Computed values

r2SCAN+SOC gives trigonal MgIr$_{2}$Sn$_{2}$ (P$\bar{3}$m1) a formation energy from the elements of -0.3 eV/atom.
r2SCAN predicts that orthorhombic BaCu$_{2}$HfS$_{4}$ (I222) has a formation energy from the elements of -1.4 eV/atom.
mBEEF gives orthorhombic ordered Sn$_{0.5}$Si$_{2.5}$C (Amm2) a formation energy from the elements of 0.4 eV/atom.
PET-OMAD-S (machine-learned potential) gives Ti2V (P-3m1) a formation energy from the elements of 0.1 eV/atom.
PBEsol predicts that monoclinic Cs$_{2}$AuAlH$_{6}$ (Cm) has a formation energy from the elements of -0.2 eV/atom.
AM05 predicts that Zn5S2SeTe2 (R3m) (remark: doubtful: it includes the strain energy of another functional's geometry) has a formation energy from the elements of -0.4 eV/atom.
rVV10 gives cubic V$_{6}$IrGa (Pm$\bar{3}$) a formation energy from the elements of -0.3 eV/atom.
r2SCAN+D3(BJ) predicts that trigonal In$_{3}$Ga$_{3}$S$_{3}$Te$_{2}$Se (P31m) has a formation energy from the elements of -0.5 eV/atom.
HSE06 predicts that Bi2Pd (Fm-3m) (remark: doubtful: it includes the strain energy of another functional's geometry) has a formation energy from the elements of -0.3 eV/atom.
PET-OMat-S (machine-learned potential) gives tetragonal LaYAg$_{2}$ (P4/mmm) a formation energy from the elements of -0.3 eV/atom.
r2SCAN gives tetragonal Sc$_{3}$PdAg$_{2}$ (P4/mmm) a formation energy from the elements of -0.5 eV/atom.
r2SCAN gives rhombohedral Cd$_{2}$Zn$_{5}$Te$_{7}$ (R3m) a formation energy from the elements of -0.5 eV/atom.
r2SCAN+rVV10 gives Pd5Mn (Cmmm) a formation energy from the elements of -0.3 eV/atom.
LDA gives tetragonal ordered Hf$_{0.5}$Zr$_{1.5}$Pd (P4mm) a formation energy from the elements of -0.5 eV/atom.
LDA gives tetragonal LiBaAlBi$_{2}$ (I$\bar{4}$m2) a formation energy from the elements of -0.6 eV/atom.
PET-MAD-S 1.6 (machine-learned potential) predicts that orthorhombic Mg$_{2}$Zn$_{3}$S$_{4}$Se (Imm2) has a formation energy from the elements of -1.2 eV/atom.
LDA gives cubic La$_{6}$In$_{2}$NO (Fm$\bar{3}$m) a formation energy from the elements of -1.3 eV/atom.
BEEF-vdW gives tetragonal CoIrAg (I4mm) a formation energy from the elements of 0.3 eV/atom.
PBEsol predicts that monoclinic SnPb$_{2}$SiO$_{8}$ (C2/m) has a formation energy from the elements of -1.5 eV/atom.
MS0 predicts that tetragonal Ba$_{2}$CoZnN (P4/mmm) has a formation energy from the elements of -0.2 eV/atom.
AM05 gives tetragonal Na$_{4}$Be$_{4}$AsP$_{3}$ (I4mm) (remark: doubtful: it includes the strain energy of another functional's geometry) a formation energy from the elements of -0.4 eV/atom.
HSE06 predicts that tetragonal CsRbCd$_{2}$Bi$_{2}$ (P4mm) has a formation energy from the elements of -0.4 eV/atom.
r2SCAN predicts that tetragonal MoCuNi$_{2}$ (I4/mmm) has a formation energy from the elements of 0.1 eV/atom.
PBEsol predicts that tetragonal TiCo$_{3}$Ga$_{4}$ (P4/mmm) has a formation energy from the elements of -0.4 eV/atom.
SCAN gives Ti2PtPdGa2 (P-6m2) a formation energy from the elements of -0.9 eV/atom.
r2SCAN gives CsCaBr2Cl (Cmmm) a formation energy from the elements of -2.5 eV/atom.
r2SCAN gives hexagonal NaVI$_{3}$ (P6$_{3}$/mmc) (remark: not the ground state) a formation energy from the elements of -1.1 eV/atom.
r2SCAN predicts that rhombohedral Pb$_{6}$SnSe$_{7}$ (R$\bar{3}$m) has a formation energy from the elements of -0.6 eV/atom.
vdW-DF-C09 gives cubic IrRhZnSi (F$\bar{4}$3m) a formation energy from the elements of -0.6 eV/atom.
LDA gives cubic Co$_{3}$CdN (Pm$\bar{3}$m) (remark: doubtful: it includes the strain energy of another functional's geometry) a formation energy from the elements of -0.1 eV/atom.
PBEsol predicts that orthorhombic BaSrBiInS$_{5}$ (Cmc2$_{1}$) has a formation energy from the elements of -1.3 eV/atom.
SCAN predicts that SrCaC4N4S4 (C2) (remark: doubtful: it includes the strain energy of another functional's geometry) has a formation energy from the elements of -0.6 eV/atom.